Calculations on V8Al (Immm) with DFT-LDA yield a near-Fermi-level density of states (DOS, window half-width ≈ 0.2 eV) of 1.356 states/eV per atom.